DFT results

An O atom (bonded to 3 Ga at 1.81 to 1.97 Å) in amorphous Ga₂O₃ (sample 3, generated by quenching, no defect introduced) was studied in LAK on r²SCAN geometries (remark: such values missed their lab check; a learned potential made the glass), where its quadrupole coupling C_Q of ¹⁷O equals 4.95 MHz.

Within r²SCAN, an O atom (bonded to 1 In, 1 Ga and 2 Zn; 2.50 Å from the defect) at interstitial H (charge -1; as H on metal; nearest metals Ga at 1.6 Å, In at 2.5 Å, In at 2.5 Å, Zn at 2.6 Å and Ga at 2.6 Å) in low-density a-InGaZnO₄ (ρ = 5.53 g/cm³) (remark: such values missed their lab check; a learned potential made the glass; usually not the lowest form at this charge) is found to have a quadrupole coupling C_Q of ¹⁷O of 2.22 MHz and a field-gradient asymmetry η of 0.75.

An O atom (bonded to 3 Ga and 1 Zn; to 2 Ga and 1 Zn without the defect; 2.50 Å from the defect) at interstitial H (charge -1; as H on metal; nearest metals Ga at 1.7 Å, Ga at 2.0 Å, Ga at 2.5 Å, Zn at 2.9 Å and Ga at 3.1 Å) in amorphous gallium-zinc oxide (5:1 Ga:Zn) was studied in HSE06 on r²SCAN geometries (remark: such values missed their lab check; a learned potential made the glass; usually not the lowest form at this charge), where its quadrupole coupling C_Q of ¹⁷O equals 3.71 MHz.

Within HSE06 on r²SCAN geometries, an O atom (neighbours Zn at 1.91 Å (which has 4 O), Zn at 1.92 Å (4 O), Zn at 2.02 Å (4 O), Zn at 2.16 Å (4 O); 2.51 Å from the defect) at an O vacancy holding two H (charge 0; as two H on metals; the missing O was bonded to 1 Ga and 3 Zn; nearest metals Ga at 1.9 Å, Zn at 2.0 Å, Zn at 2.0 Å, Zn at 2.3 Å and Ga at 3.4 Å) in amorphous 1:3:6 indium-gallium-zinc oxide (remark: such values missed their lab check; a learned potential made the glass; the sign means little, as η is near 1) is found to have a quadrupole coupling C_Q of ¹⁷O of -2.50 MHz and a field-gradient asymmetry η of 0.97.

Within r²SCAN with semicore states, an O atom (bonded to 1 In and 2 Ga at 1.84 to 2.03 Å) in amorphous In-Ga-Zn oxide (In:Ga:Zn = 2:2:1) (defect-free, quenched sample 1) (remark: such values missed their lab check; a learned potential made the glass) is found to have a quadrupole coupling C_Q of ¹⁷O of 5.02 MHz.

Within r²SCAN, an O atom (bonded to 3 In and 1 Zn at 2.13 to 2.24 Å) in amorphous In-Ga-Zn oxide (In:Ga:Zn = 10:1:1) (defect-free, quenched sample 2) (remark: such values missed their lab check; a learned potential made the glass) is found to have a quadrupole coupling C_Q of ¹⁷O of 1.42 MHz and a field-gradient asymmetry η of 0.30.

An O atom (bonded to 1 Ga and 2 Zn at 1.81 to 1.95 Å) (the lower in coupling of 2 such) in amorphous gallium-zinc oxide (1:2 Ga:Zn) (sample 1, generated by quenching, no defect introduced) was studied in r²SCAN with semicore states (remark: such values missed their lab check; a learned potential made the glass; the sign means little, as η is near 1), where its quadrupole coupling C_Q of ¹⁷O equals 4.08 MHz.

Within r²SCAN, an O atom (bonded to 2 In and 1 Zn; 3.55 Å from the defect) at an O vacancy holding two H (charge 0; as two H on metals; the missing O was bonded to 1 In, 1 Ga and 2 Zn; nearest metals Ga at 1.9 Å, Zn at 2.1 Å, Zn at 2.1 Å, In at 2.4 Å and Zn at 3.3 Å) in amorphous 2:1:3 indium-gallium-zinc oxide (remark: such values missed their lab check; a learned potential made the glass; the sign means little, as η is near 1) is found to have a quadrupole coupling C_Q of ¹⁷O of 3.90 MHz and a field-gradient asymmetry η of 0.94.